Calculated properties

Task: estimate the DFT (r2SCAN) result for the (100) surface of Au2CuIn (space group I4/mmm) (4.2 Å film).
Answer: electronic density of states near the Fermi level (within about 0.2 eV) 0.395 states/eV per atom

Task: estimate the HSE12s result for the (100) surface of HfAu5 (space group C2/m, monoclinic) (13.2 Å thick).
Answer: electronic density of states near the Fermi level (within about 0.2 eV) 0.376 states/eV per atom

Q: What does r²SCAN+SOC give for the (0001) surface of Sc4Ir3 (space group R-3m) (21.9 Å film)?
A: The electronic density of states near the Fermi level (within about 0.2 eV) is 0.552 states/eV per atom.

Q: What does hybrid DFT (HSE06) give for AgSn2Bi (space group Cmcm, orthorhombic)?
A: The electronic density of states near the Fermi level (within about 0.2 eV) is 0.404 states/eV per atom.

Task: estimate the DFT (r2SCAN) result for the (11-20) surface of NaZrS2 (space group R-3m, rhombohedral) (9.1 Å thick).
Answer: electronic density of states near the Fermi level (within about 0.2 eV) 0.254 states/eV per atom

Q: What does DFT (PBEsol) give for the (001) surface of FeSi2 (iron disilicide) (space group P4/mmm, tetragonal) (5.1 Å thick)?
A: The electronic density of states near the Fermi level (within about 0.2 eV) is 0.566 states/eV per atom.

Q: What does PBEsol+SOC give for the (110) surface of Sc3Co2Pd (space group P4/mmm, tetragonal) (4.4 Å thick)?
A: The electronic density of states near the Fermi level (within about 0.2 eV) is 0.959 states/eV per atom and the highest spin moment of any atom is 0.001 μB.

Q: What does r²SCAN+SOC give for the (100) surface of W2NiP3 (space group C2/m) (6.1 Å film)?
A: The electronic density of states near the Fermi level (within about 0.2 eV) is 0.711 states/eV per atom.